Calculated properties

Crystal; Symmetry; Case; Functional; Remark; Result
Cu2ZnSiSTe3; Cm; Hg substituting for Zn, 1 in 4; DFT-r2SCAN; -; "lattice parameter a 8.218 angstrom; lattice parameter b 8.304 angstrom; lattice parameter c 7.017 angstrom; mean distance between the dopant and its 4 nearest neighbours 2.762 angstrom; atomic volume change ΔΩ/Ω_0 1.531 %"
Zr4Os; P-1; -; DFT-PBEsol; -; bulk elastic modulus 122 GPa
Pt3Au2; -; film, in (0001) orientation,, thickness ≈ 12 Å, indexed as {111} in the underlying cubic cell, Pd substituted for the outermost Pt; HSEsol; -; calculated energy band gap 0.0 eV
CaRhSb2; P4/nmm; (100) surface plane, film thickness 10.8 Å; HSE12; doubtful; N(E) within ~0.2 eV of E_F 0.240 states/eV per atom
La2Pt3HfGe4; C222; Sb on the Ge site (site 1 of 3), 1 out of 12; N12; -; N(E) within ~0.4 eV of E_F 0.420 states/eV per atom
Sn2PtS3Se3; P3m1; P substituting for Se (site 1 of 3), 1 in 12; r²SCAN+D3(BJ); -; "total spin moment m_s of the cell 1 μ_B; highest spin moment of any atom 0.316 μ_B"
Co2Ni2InSb; P-6m2; -; DFT-PBEsol; not the ground state; "lattice parameter a 4.240 angstrom; lattice parameter c 5.152 angstrom; theoretical density 9.768 g/cm3; mean distance to the closest neighbouring atom 2.480 angstrom; smallest interatomic separation 2.448 angstrom"
Ruddlesden–Popper Sr3Ti2O7; I4/mmm; In on the Ti site, 1 out of 8; DFT-r2SCAN; -; "lattice parameter a 3.936 angstrom; lattice parameter c 20.43 angstrom; mean distance between the dopant and its 6 nearest neighbours 2.093 angstrom; atomic volume change ΔΩ/Ω_0 2.171 %"
HfIn2; Cmmm; -; r²SCAN+SOC; doubtful: it includes the strain energy of another functional's geometry; enthalpy of formation -0.2 eV per atom
Pd8Si2P; C2/m; (110) surface plane, film thickness 3.9 Å; DFT-PBEsol; -; surface energy 1.7 J/m^2
Zr3Pt4As4; I-42m; -; AM05; -; calculated energy band gap 0.6 eV
CoNi2Te2; Ibam; (010) surface plane, film thickness 10.4 Å; HISS; doubtful: it includes the strain energy of another functional's geometry; surface energy 0.4 J/m^2